Computed values

| Formula | System | Functional | Remark | Atoms-in-molecules (AIM) charge of the reacting Ru atom at the transition state [e] | Atoms-in-molecules (AIM) charge of the reacting C atom at the transition state [e] | Atoms-in-molecules (AIM) charge of the reacting H atom at the transition state [e] |
|---|---|---|---|---|---|---|
| Ru (0001), bare | reaction HfCp(NMe2)3 → C11H22HfN3* + H* (by C-H scission; HfCp(NMe2)3 = (cyclopentadienyl)tris(dimethylamido)hafnium) at a full inhibitor layer of pivalic acid (bound by tBuCOOH → C5H9O2* + ½ H2; 3.8 per nm²), less one molecule per cell,, 1.57 nm² supercell | r²SCAN+rVV10 | an unconfirmed saddle; the inhibitors move aside, over an unknown barrier | 0.07 | -0.26 | -0.03 |